Calculated properties

According to r2SCAN, trigonal NbTi2O6 (P-31m) has a minimum plasma frequency over polarization directions of 1.45 eV, a ratio of the second-largest to the largest principal plasma energy of 0.61, a fraction of incident solar radiation absorbed by a flat surface of 76 %, a light transmittance τv of a layer of thickness 10 nm under daylight illumination of 94 %, a plasmonic quality factor −ε1/ε2 at 633 nm of 0.00 and a reflectance R at λ = 633 nm of 10 %.

At the r2SCAN level, Sc3TeSe3 (I4132) shows a minimum plasma frequency over polarization directions of 2.33 eV, a ratio of the second-largest to the largest principal plasma energy of 1, a fraction of incident solar radiation absorbed by a flat surface of 71 %, a light transmittance τv of a layer of thickness 10 nm under daylight illumination of 57 %, a plasmonic quality factor −ε1/ε2 at 633 nm of 0.00 and a reflectance R at λ = 633 nm of 24 %.

At the PBEsol level, tetragonal TiScAs (P4/nmm) (wavelength: 633, thickness: 10) shows a minimum plasma frequency over polarization directions of 2.19 eV, a ratio of the second-largest to the largest principal plasma energy of 1, a reflectance R at λ = 633 nm of 46 %, a plasmonic quality factor −ε1/ε2 at 633 nm of 0.00, a L* colour parameter of 72 and an a* (redness/greenness) of 4.

According to r2SCAN, hexagonal Os3Mo (P63/mmc) (wavelength: 633, thickness: 10) has a minimum plasma frequency over polarization directions of 5.27 eV, a ratio of the second-largest to the largest principal plasma energy of 0.61, a reflectance R at λ = 633 nm of 51 %, a plasmonic quality factor −ε1/ε2 at 633 nm of 0.00, a L* colour parameter of 77 and an a* (redness/greenness) of 2.

At the r²SCAN+rVV10 level, rhombohedral Pd3Se2 (R32) (wavelength: 550, thickness: 10) shows a minimum plasma frequency over polarization directions of 3.46 eV, a ratio of the second-largest to the largest principal plasma energy of 0.98, a reflectance R at λ = 550 nm of 64 %, a plasmonic quality factor −ε1/ε2 at 550 nm of 0.67, a L* colour parameter of 82 and an a* (redness/greenness) of -3.

At the r²SCAN+rVV10 level, monoclinic Cr3K2Te6 (C2/m) shows a minimum plasma frequency over polarization directions of 0.22 eV, a ratio of the second-largest to the largest principal plasma energy of 1, a fraction of incident solar radiation absorbed by a flat surface of 69 %, a light transmittance τv of a layer of thickness 10 nm under daylight illumination of 50 %, a plasmonic quality factor −ε1/ε2 at 633 nm of 0.00 and a reflectance R at λ = 633 nm of 31 %.

At the PBEsol level, NiAs-type PdSb (wavelength: 633, thickness: 10) shows a minimum plasma frequency over polarization directions of 6.62 eV, a ratio of the second-largest to the largest principal plasma energy of 1, a reflectance R at λ = 633 nm of 72 %, a plasmonic quality factor −ε1/ε2 at 633 nm of 1.00, a L* colour parameter of 86 and an a* (redness/greenness) of -2.

At the r²SCAN+rVV10 level, Y3Se4 (C2/m) shows a minimum plasma frequency over polarization directions of 2.29 eV, a ratio of the second-largest to the largest principal plasma energy of 0.95, a fraction of incident solar radiation absorbed by a flat surface of 68 %, a light transmittance τv of a layer of thickness 10 nm under daylight illumination of 85 %, a plasmonic quality factor −ε1/ε2 at 633 nm of 0.00 and a reflectance R at λ = 633 nm of 13 %.

At the r2SCAN level, orthorhombic BiSnK2 (Pbcm) (wavelength: 633, thickness: 10) shows a minimum plasma frequency over polarization directions of 0.59 eV, a ratio of the second-largest to the largest principal plasma energy of 0.17, a width of the transparency window above the lowest plasmon of 0.00 eV, a reflectance R at λ = 633 nm of 41 %, a plasmonic quality factor −ε1/ε2 at 633 nm of 0.00 and a L* colour parameter of 71.

According to r2SCAN, tetragonal In11S16 (P-4m2) has a minimum plasma frequency over polarization directions of 1.70 eV, a ratio of the second-largest to the largest principal plasma energy of 1, a fraction of incident solar radiation absorbed by a flat surface of 80 %, a light transmittance τv of a layer of thickness 10 nm under daylight illumination of 87 %, a plasmonic quality factor −ε1/ε2 at 633 nm of 0.00 and a reflectance R at λ = 633 nm of 18 %.

At the r2SCAN level, monoclinic Zr4MgN5 (C2/m) shows a minimum plasma frequency over polarization directions of 4.62 eV, a ratio of the second-largest to the largest principal plasma energy of 0.81, a fraction of incident solar radiation absorbed by a flat surface of 32 %, a light transmittance τv of a layer of thickness 200 nm under daylight illumination of 0.00 %, a plasmonic quality factor −ε1/ε2 at 555 nm of 1.91 and a reflectance R at λ = 555 nm of 70 %.

At the PBEsol level, orthorhombic La3SbSe2 (Immm) (wavelength: 633, thickness: 10) shows a minimum plasma frequency over polarization directions of 4.00 eV, a ratio of the second-largest to the largest principal plasma energy of 0.98, a width of the transparency window above the lowest plasmon of 0.00 eV, a reflectance R at λ = 633 nm of 27 %, a plasmonic quality factor −ε1/ε2 at 633 nm of 0.00 and a L* colour parameter of 61.